Formula & System & Functional & Remark & Minimum interfacial W-N distance [angstrom] & Minimum interfacial W-Ti distance [angstrom] \\
\hline
coherent interface of W(001) with TiN(001) & 1:1 coincidence cell, rotation angle 0°, TiN strained by 5.9% and 5.9% & r2SCAN & an idealized interface; the partner is strained, as a thick film wouldn't be; a lower structure may exist & 2.02 & 2.93 \\